Simulation summary

Calculations on an O atom (bonded to 2 In and 2 Zn; 3.42 Å from the defect) at an O vacancy with one H 2.5 Å away (charge -1; as H on metal; the missing O was bonded to 1 In and 3 Zn; the metals nearest to the vacant site are In at 1.6 Å, Zn at 1.8 Å, Zn at 1.8 Å, Zn at 2.1 Å and In at 3.4 Å) in amorphous InZnO_x (In/Zn = 1/2) with r²SCAN (remark: not checked against measurements; a learned potential made the glass; it may ionize in a larger cell; metals trap two of the electrons, and in HSE06 such forms are almost never as stable as charge +1; without the cell's charged background, about 0.2 eV higher per unit of positive charge; with the core hole its sign may differ) yield an O 1s BE shift (initial state only) vs. mean O BE of the defect-free film of -0.06 eV and an O 1s binding energy shift without final-state effects, relative to the same atom in the absence of the defect of 0.02 eV. With r²SCAN, we obtain for an O atom (bonded to 2 In and 2 Ga; to 2 In and 1 Ga without the defect; 3.20 Å from the defect) at an O vacancy (charge 0; the missing O was bonded to 2 In and 2 Zn; nearest metals In at 1.9 Å, In at 1.9 Å, Zn at 2.2 Å, Zn at 2.3 Å and Ga at 3.4 Å) in amorphous InGaZnO₄ generated with a cooling rate of 3 K/ps (remark: not checked against measurements; a learned potential made the glass; with the core hole its sign may differ) an O 1s BE shift (initial state only) vs. mean O BE of the defect-free film of 0.43 eV and an O 1s binding energy shift without final-state effects, relative to the same atom in the absence of the defect of 0.41 eV. Calculations on an O atom (bonded to 2 In and 1 Ga; 3.00 Å from the defect) at an O vacancy (charge +2; the missing O was bonded to 4 In; nearest metals In at 2.3 Å, In at 2.5 Å, In at 2.6 Å, In at 2.9 Å and In at 3.2 Å) in amorphous multicomponent oxide with In, Ga and Zn cations in a mole ratio of 3:2:1 with r²SCAN (remark: not checked against measurements; a learned potential made the glass; without the cell's charged background, about 0.2 eV higher per unit of positive charge; with the core hole its sign may differ) yield an O 1s BE shift (initial state only) vs. mean O BE of the defect-free film of -0.26 eV and an O 1s binding energy shift without final-state effects, relative to the same atom in the absence of the defect of 0.29 eV. With r²SCAN, we obtain for an O atom (bonded to 2 Ga and 1 Zn; 3.05 Å from the defect) at an O vacancy holding two H (charge +2; as one H on metal and a hydroxyl; the missing O was bonded to 1 In, 2 Ga and 1 Zn; nearest metals Ga at 1.8 Å, Ga at 2.3 Å, In at 2.4 Å, Zn at 2.8 Å and Ga at 3.4 Å) in amorphous multicomponent oxide with In, Ga and Zn cations in a mole ratio of 2:3:1 (remark: not checked against measurements; a learned potential made the glass; without the cell's charged background, about 0.2 eV higher per unit of positive charge; with the core hole its sign may differ) an O 1s BE shift (initial state only) vs. mean O BE of the defect-free film of 0.06 eV and an O 1s binding energy shift without final-state effects, relative to the same atom in the absence of the defect of 0.24 eV. With r²SCAN, we obtain for an O atom (bonded to 2 Ga and 1 Zn; 3.89 Å from the defect) at interstitial H (charge -1; as a hydroxyl; nearest metals Ga at 2.4 Å, Ga at 2.5 Å, Ga at 2.5 Å, Ga at 2.6 Å and Zn at 2.6 Å) in amorphous Ga-Zn oxide (Ga:Zn = 5:1) (remark: not checked against measurements; a learned potential made the glass; metals trap two of the electrons; includes a lasting rearrangement of the glass; without the cell's charged background, about 0.2 eV higher per unit of positive charge; with the core hole its sign may differ) an O 1s BE shift (initial state only) vs. mean O BE of the defect-free film of 0.17 eV and an O 1s binding energy shift without final-state effects, relative to the same atom in the absence of the defect of 0.14 eV. With r²SCAN, we obtain for an O atom (bonded to 2 In and 2 Ga; 2.99 Å from the defect) at interstitial H (charge +1; as a hydroxyl; nearest metals Ga at 2.5 Å, In at 2.7 Å, In at 2.7 Å, Ga at 2.8 Å and In at 3.1 Å) in amorphous InGaO_x (In/Ga = 1/1) (remark: not checked against measurements; a learned potential made the glass; without the cell's charged background, about 0.2 eV higher per unit of positive charge; with the core hole its sign may differ) an O 1s BE shift (initial state only) vs. mean O BE of the defect-free film of 0.49 eV and an O 1s binding energy shift without final-state effects, relative to the same atom in the absence of the defect of -0.08 eV. With r²SCAN, we obtain for an O atom (bonded to 2 Ga and 1 Zn; 2.90 Å from the defect) at an O vacancy (charge 0; the missing O was bonded to 2 Ga and 1 Zn; nearest metals Ga at 1.5 Å, Ga at 1.7 Å, Zn at 2.0 Å, Zn at 3.5 Å and Ga at 3.6 Å) in amorphous In-Ga-Zn oxide (In:Ga:Zn = 1:1:2) (remark: not checked against measurements; a learned potential made the glass; with the core hole its sign may differ) an O 1s BE shift (initial state only) vs. mean O BE of the defect-free film of 0.10 eV and an O 1s binding energy shift without final-state effects, relative to the same atom in the absence of the defect of 0.06 eV.